monoclinic hafnium oxide (#14), Ta(Hf)–C(O) complex, charge 0, spin 1/2, on the O site with 4 Hf at a mean 2.20 Å, about C1 symmetry, nucleus: Hf with 6 O at 2.03 to 2.25 Å and 1 C at 2.34 Å, 2.34 Å from the atom with the most spin by DD-PBE0 on HSE06 geometries (remark: hardly checked against measurements for such a metal; this charge is never the stable one; the isotropic part lacks core polarization) => A_iso(¹⁷⁷Hf) 85.8 MHz, ¹⁷⁷Hf dipolar HFC A_dip (A∥ = A_iso + 2A_dip) 13.3 MHz